Computed values

Calculations on the Si_C-V_C associate in cubic diamond (C) (charge -1, spin 1/2, about C2h symmetry, nucleus: C with 4 C at 1.54 to 1.56 Å, 2.49 Å from the atom with the most spin, mean of 4 alike) with PBEsol on HSE06 geometries yield a ¹³C isotropic hyperfine parameter a_iso of 5.12 MHz, a ¹³C anisotropic hyperfine parameter b (A∥ = a + 2b) of 1.48 MHz and a ∫(ρ↑ − ρ↓) dV over the atom's Voronoi cell of 0.010 electrons.
With PBEsol on HSE06 geometries, we obtain for the P_Si-V_Si associate in 3C-SiC (3C polytype, charge -1, spin 1, about Cs symmetry, nucleus: C with 3 Si at 1.82 to 1.83 Å, 3.32 Å from the atom with the most spin) a ¹³C isotropic hyperfine parameter a_iso of 52.5 MHz, a ¹³C anisotropic hyperfine parameter b (A∥ = a + 2b) of 19.9 MHz and a ∫(ρ↑ − ρ↓) dV over the atom's Voronoi cell of 0.470 electrons.